Computed values

| Crystal | Space group | Functional | Result | observed |
|---|---|---|---|---|
| PbS | Cmcm | r2SCAN | electronic permittivity 11.38; lowest optical vibration at Γ -29 cm⁻¹; highest vibration at Γ, with the longitudinal shift 269 cm⁻¹ | PbS (cubic, Fm-3m): electronic permittivity 17.2 |
| Al₂HfO₅ | P2/m | r2SCAN | electronic permittivity 2.97; lowest optical vibration at Γ 132 cm⁻¹; highest vibration at Γ, with the longitudinal shift 1193 cm⁻¹ | - |
| BaSb2O6 | P-31m | r2SCAN | electronic permittivity 3.25 | - |
| LiBeP | P4/nmm | r2SCAN | electronic permittivity 7.51 | - |